ordered Mg₀.₅Zn₀.₅O (R3̄m), -3% axial strain in the [0001] direction / PBEsol / mean transverse strain 0.760 %
ZnTlGaO4 (R3m), +2% uniaxial strain along [11-20] / PBE / mean transverse strain -0.710 %
Hf₄ZrCN₄ (R3m), +1.2% axial strain in the [11̄00] direction / PBE / mean transverse strain -0.320 %
tetrataenite (NiFe), +2% axial strain in the [001] direction / PBEsol / mean transverse strain -0.749 %